Computed values

Compound, Symmetry, System, Theory, Theoretical Eg [eV]
W2MoReSe8, "Imm2, orthorhombic", +1% biaxial strain parallel to (010), optB88-vdW, 0.00